compound, space group, case, theory, remark, result
K2LaO6I, No. 225, -, SevenNet-0 (machine-learned potential), -, bulk elastic modulus 102 GPa
Ti4Ru2Fe4Ir2Zn3Ga, No. 42, -, MACE-MPA-0 (machine-learned potential), -, isotropic aggregate V_S 2.844 km s⁻¹; θ_D from the mean sound velocity 396.5 K
Ti3SiN2, No. 194, "silicon-site tin (Sn_Si), 1 of 8 replaced", MS-PBEl, doubtful: it includes the strain energy of another functional's geometry, substitution energy 0.76 eV
Zn5TeS2Se2, No. 1, -, PBEsol, -, mass per unit volume 5.103 g/cm3; mean nearest-neighbour distance 2.378 Å; unit-cell parameter a 5.608 Å; lattice parameter b 6.861 Å; c-axis length 6.867 Å; average bond length from S to its 4 closest atoms 2.337 Å
Hf3Zr4TaN8, No. 166, "zirconium-site titanium (Ti_Zr) (site 1 of 2), 1 of 8 replaced", r2SCAN, -, substitution energy 0.35 eV
(10-11)-oriented Ir4Ni surface, No. 166, d_slab = 9.3 Å, r2SCAN+rVV10, -, surface energy 3.44 J/m²
(11-20)-oriented BeZnTe2 surface, No. 156, d_slab = 4.1 Å, HSE06, -, mean nearest-neighbour distance 2.410 Å; separation of the film's two opposite outermost atomic planes 2.704 Å; minimum interatomic distance 2.354 Å
L10 AuCu, -, "copper-site indium (In_Cu), 1 of 16 replaced", HSE06, doubtful: it relaxed to a cell whose proportions differ from the given one's by over 8%, substitution energy -0.18 eV
Y3In3SeS5, No. 8, -, r2SCAN, -, highest zone-center phonon frequency of the computed cell 272.0 1/cm; Poisson's ratio (Voigt–Reuss–Hill average) 0.233; longitudinal wave velocity of the polycrystalline aggregate 3.017 km s⁻¹; isotropic aggregate V_S 1.781 km s⁻¹; θ_D from the mean sound velocity 194.3 K
ordered Mg0.625Cd0.375S, No. 81, "cadmium-site gold (Au_Cd) (site 1 of 2), 1 of 6 replaced", LDA, "doubtful: the moment doesn't fit the electron count, so bands are partly filled on this k-mesh", total spin magnetic moment of the cell 0.841 μ_B; highest spin magnetic moment among all atomic sites 0.229 μ_B
(100)-oriented CuClI surface, No. 2, d_slab = 16.2 Å, r2SCAN+D4+SOC, -, calculated VBM–CBM gap 0.00 eV
(010)-oriented La6SbBi5 surface, No. 12, d_slab = 13.9 Å, HSE12s, -, calculated VBM–CBM gap 0.00 eV
TaNbVW9, No. 44, -, HSE06, -, calculated VBM–CBM gap 0.00 eV
In3Ga5As7Sb, No. 1, "gallium-site aluminum (Al_Ga) (site 2 of 5), 1 of 10 replaced", LC-ωPBE, -, calculated largest eigenvalue gap in the neighborhood of the Fermi level 4.748 eV; calculated gap between the highest occupied and lowest unoccupied levels 4.748 eV
Al2PSb, I-42d, "Ge substituting for Sb, 1 in 10", PBEsol, -, substitution energy 1.07 eV
PdSnSe3, C2/m, -, r2SCAN+rVV10, -, unit-cell parameter a 15.34 Å; lattice parameter b 3.757 Å; c-axis length 9.591 Å
Y8As3Te4Se, No. 166, "neutral tellurium self-interstitial (Te_i), 32-atom simulation cell", HISS, -, density of states within about 0.4 eV of the Fermi energy 0.267 states/eV per atom
NaZnSO4F, No. 15, "oxygen-site selenium (Se_O) (site 2 of 2), 1 of 16 replaced", HSE06, -, unit-cell parameter a 7.621 Å; lattice parameter b 8.679 Å; c-axis length 7.015 Å; mean shortest interatomic distance from the doping site 2.160 Å; lattice volume change on a per-atom basis 13.65 %
Ba2Au3, R-3m, -, r2SCAN+SOC, -, atomic volume 31.8 Å³ per atom
WPt5, No. 155, "neutral platinum antisite on the tungsten site (Pt_W), supercell size: 24 atoms, chemical potential limit: Pt-rich", PET-OMat-S (machine-learned potential), -, energy of formation -0.34 eV
Pd8InSn2, Immm, -, PBEsol, -, θ_D from the mean sound velocity 275.8 K
Sr3ScCrO6, No. 167, -, MGGAC, not the ground state, highest spin magnetic moment among all atomic sites 2.781 μ_B
RhGa4Al, No. 140, -, OFR2, -, density of states within about 0.4 eV of the Fermi energy 0.356 states/eV per atom
ScBiTe3, -, "neutral vacancy on the scandium sublattice (V_Sc) in a sheet, 35-atom simulation cell", r2SCAN+D3(BJ)-ATM, doubtful, conduction band minimum below the vacuum level 5.80 eV